| Compound | Symmetry | Case | Functional | Remark | Result |
|---|---|---|---|---|---|
| ordered Cd0.8Hg0.2S0.6Te0.4 | Cm, no. 8 | neutral Cd vacancy (V_Cd) (next to 3 S and 1 Te), 30-atom cell | r2SCAN+D4 | doubtful: the moment doesn't fit the electron count, so bands are partly filled on this k-mesh | net spin magnetisation per cell 0.784 Bohr magnetons; maximum spin magnetic moment on a single atom 0.086 Bohr magnetons |
| K4ZnSb2 | R-3m, no. 166 | Cu at the Zn position (Cu_Zn), 1 in 4 | r2SCAN | - | net spin magnetisation per cell 1 Bohr magnetons; maximum spin magnetic moment on a single atom 0.116 Bohr magnetons |
| InAl2BN4 | P-42m, no. 111 | Ti at the In position (Ti_In), 1 in 8 | PBEsol | doubtful: the moment doesn't fit the electron count, so bands are partly filled on this k-mesh | net spin magnetisation per cell 0.704 Bohr magnetons; maximum spin magnetic moment on a single atom 0.029 Bohr magnetons |
| ordered Ga0.75Al0.25BN2 | Cm, no. 8 | neutral Ga vacancy (V_Ga) (site 1 of 2), 32-atom cell | Hartree-Fock | - | net spin magnetisation per cell 1 Bohr magnetons; maximum spin magnetic moment on a single atom 0.714 Bohr magnetons |
| lithium niobite (LiNbO2) | - | Pt at the Nb position (Pt_Nb), 1 in 8 | PBEsol | doubtful | net spin magnetisation per cell 0.098 Bohr magnetons; maximum spin magnetic moment on a single atom 0.009 Bohr magnetons |
| Cu2InBS4 | I-4, no. 82 | Sb at the S position (Sb_S), 1 in 20 | BEEF-vdW | - | net spin magnetisation per cell 0.998 Bohr magnetons; maximum spin magnetic moment on a single atom 0.172 Bohr magnetons |
| K3InCl6 | R-3 | neutral K vacancy (site 2 of 2), 30-atom cell | TASK | - | net spin magnetisation per cell 1 Bohr magnetons; maximum spin magnetic moment on a single atom 0.120 Bohr magnetons |
| chalcopyrite CuGaSe2 | I-42d | Hf substituting for Cu, 1 in 8 | vdW-DF-C09 | - | net spin magnetisation per cell 0.942 Bohr magnetons; maximum spin magnetic moment on a single atom 0.477 Bohr magnetons |
| In2Ga6AsSe7 | P1 | middle pair | PBEsol+D3(BJ) | - | net spin magnetisation per cell 0.085 Bohr magnetons; maximum spin magnetic moment on a single atom 0.019 Bohr magnetons |
| Sr3GeO5 | I4/mcm | Ga substituting for Ge, 1 in 4 | PBEsol | - | net spin magnetisation per cell 1 Bohr magnetons; maximum spin magnetic moment on a single atom 0.220 Bohr magnetons |
| Ti2Pd2InSb | Fdd2 | neutral Ti vacancy, 24-atom cell | PBEsol | doubtful | net spin magnetisation per cell 0.198 Bohr magnetons; maximum spin magnetic moment on a single atom 0.026 Bohr magnetons |
| orthorhombic Ba2SiO4 | Pnma | In substituting for Si, 1 in 4 | r2SCAN-L | - | net spin magnetisation per cell 1 Bohr magnetons; maximum spin magnetic moment on a single atom 0.361 Bohr magnetons |
| tavorite-type LiNiSO4F | - | neutral S vacancy (V_S), 32-atom cell | r2SCAN | - | net spin magnetisation per cell 0.000 Bohr magnetons; maximum spin magnetic moment on a single atom 1.775 Bohr magnetons |
| CoCuF6 | R-3, no. 148 | Fe at the Co position (Fe_Co), 1 in 4 | r2SCAN | doubtful | net spin magnetisation per cell 9 Bohr magnetons; maximum spin magnetic moment on a single atom 3.954 Bohr magnetons |
| cassiterite (tin(IV) oxide) | - | As at the O position (As_O), 1 in 16 | PBEsol+D3 | doubtful: the k-mesh, or the interpolation on it, may be too coarse | net spin magnetisation per cell 0.926 Bohr magnetons |
| AgSe2O5 | P-1, no. 2 | Cu at the Ag position (Cu_Ag), 1 in 4 | LDA | - | net spin magnetisation per cell 0.012 Bohr magnetons; maximum spin magnetic moment on a single atom 0.007 Bohr magnetons |
| CuAl2AsSe2 | I-4m2, no. 119 | Bi at the Se position (Bi_Se), 1 in 10 | AK13 | - | net spin magnetisation per cell 1 Bohr magnetons; maximum spin magnetic moment on a single atom 0.292 Bohr magnetons |
| CaMgGe | P4/nmm, no. 129 | Sb at the Ge position (Sb_Ge), 1 in 8 | r2SCAN | doubtful: the moment doesn't fit the electron count, so bands are partly filled on this k-mesh | net spin magnetisation per cell 0.796 Bohr magnetons; maximum spin magnetic moment on a single atom 0.039 Bohr magnetons |
| ordered GaAs0.125Sb0.875 | Amm2, no. 38 | neutral native As interstitial (As_i), 32-atom cell | PBEsol+D3(BJ) | doubtful: the moment doesn't fit the electron count, so bands are partly filled on this k-mesh | net spin magnetisation per cell 0.656 Bohr magnetons; maximum spin magnetic moment on a single atom 0.350 Bohr magnetons |
| Sn2Si3C2Ge3 | C2 | Fe substituting for Sn, 1 in 6 | M05-2X | - | net spin magnetisation per cell 2 Bohr magnetons; maximum spin magnetic moment on a single atom 3.263 Bohr magnetons |
| barium aluminum tantalate (Ba2AlTaO6) | Fm-3m, no. 225 | neutral Ta on the Al site (Ta_Al), 40-atom cell | HSE06 | doubtful | net spin magnetisation per cell 0.500 Bohr magnetons; maximum spin magnetic moment on a single atom 0.228 Bohr magnetons |
| IrCo3Al4 | P4/mmm, no. 123 | neutral Ir vacancy (V_Ir), 32-atom cell | PBEsol | - | net spin magnetisation per cell 0.048 Bohr magnetons; maximum spin magnetic moment on a single atom 0.009 Bohr magnetons; DOS spin polarization near E_F 0.80 % |
| Li2PbGeCl6 | R3, no. 146 | Zn at the Li position (Zn_Li) (site 1 of 2), 1 in 6 | LMBJ | - | net spin magnetisation per cell 1 Bohr magnetons; maximum spin magnetic moment on a single atom 0.360 Bohr magnetons |
| ScMnO3 | P2_1/c, no. 14 | S at the O position (S_O) (site 1 of 3), 1 in 24 | r2SCAN+rVV10 | not the ground state | net spin magnetisation per cell 32 Bohr magnetons; maximum spin magnetic moment on a single atom 3.451 Bohr magnetons |
| ThSe2Cl2 | C2/m, no. 12 | O at the Cl position (O_Cl), 1 in 12 | r2SCAN+D4 | - | net spin magnetisation per cell 0.996 Bohr magnetons; maximum spin magnetic moment on a single atom 0.092 Bohr magnetons |
| CaCu3O4 | Cmmm, no. 65 | Y at the Ca position (Y_Ca), 1 in 4 | BEEF-vdW | doubtful: the moment doesn't fit the electron count, so bands are partly filled on this k-mesh | net spin magnetisation per cell 3.464 Bohr magnetons; maximum spin magnetic moment on a single atom 0.364 Bohr magnetons |
| ZnTa2O6 | P42/mnm | Te substituting for Ta, 1 in 8 | TASK | - | net spin magnetisation per cell 0.992 Bohr magnetons; maximum spin magnetic moment on a single atom 0.219 Bohr magnetons |
| chalcopyrite copper aluminum selenide | I-42d, no. 122 | Ru at the Al position (Ru_Al), 1 in 10 | HSEsol | - | net spin magnetisation per cell 1 Bohr magnetons; maximum spin magnetic moment on a single atom 0.696 Bohr magnetons |
| strontium borophosphate (SrBPO5) | P3_1, no. 144 | Si at the P position (Si_P), 1 in 9 | r2SCAN+D3(BJ)-ATM | doubtful: the cell isn't fully relaxed | net spin magnetisation per cell 1 Bohr magnetons; maximum spin magnetic moment on a single atom 0.164 Bohr magnetons |
| BaSrTiSe4 | P2_1/m, no. 11 | Nb at the Ti position (Nb_Ti), 1 in 4 | BLYP | - | net spin magnetisation per cell 0.997 Bohr magnetons; maximum spin magnetic moment on a single atom 0.618 Bohr magnetons |
| Zr2TiMnS6 | R3, no. 146 | Fe at the Mn position (Fe_Mn), 1 in 4 | HSEsol | doubtful | net spin magnetisation per cell 17.23 Bohr magnetons; maximum spin magnetic moment on a single atom 4.281 Bohr magnetons |
| Ba2MgAs2 | Ibam | C substituting for As, 1 in 12 | PBEsol | doubtful: it relaxed to a cell whose proportions differ from the given one's by over 8% | net spin magnetisation per cell 1 Bohr magnetons; maximum spin magnetic moment on a single atom 0.487 Bohr magnetons |